crystal & case & theory & remark & result \\
\hline
defect-free O site near the all-amorphous interface of Al$_2$O$_3$ on InGaZn$_4$O$_7$ & 6.4 Å into the amorphous InGaZn4O7 from interface 1, total charge +1, reaction: O-H → H on another O, sought towards the channel's middle & HISS + transition-state theory with a kT/h prefactor & one path at one site in one model; not checked against measurements & log₁₀ of the forward reaction rate (s⁻¹) including zero-point energy at 125 °C 6.9; log₁₀ of the forward reaction rate (s⁻¹) including zero-point energy at 400 °C 9.6 \\
[TeOF$_4$(OH)]− in water & octahedral, S = 0 & B3LYP-D4/C-PCM with no outer waters & - & internuclear distance between the most positively charged H and the O bonded to it 0.977 Å; ZPVE 64.1 kJ/mol; coordination number of the Te center 6 \\
InGaZnO$_4$ with an amorphous structure & O atom (bonded to 2 In, 1 Ga and 1 Zn; 1.85 Å from the defect) at interstitial H (charge +1; as a hydroxyl; nearest metals Zn at 2.2 Å, In at 2.6 Å, Ga at 2.7 Å, In at 2.8 Å and Ga at 2.9 Å) & DFT-r2SCAN & not checked against measurements; a learned potential made the glass; without the cell's charged background, about 0.2 eV higher per unit of positive charge; with the core hole its sign may differ & initial-state ΔBE(O 1s) vs. the O mean in the defect-free film 0.08 eV; O 1s BE shift (initial state only, same atom, defective minus pristine) -0.13 eV \\
the gas-phase dissociative ionization e⁻ + YHEt2 → YHEt + C2H5⁺ + 2 e⁻ & - & B2GP-PLYP-D3(BJ)//ωB97X-D3(BJ) & not checked against measurements & thermodynamic threshold (T = 0 K) 10.87 eV \\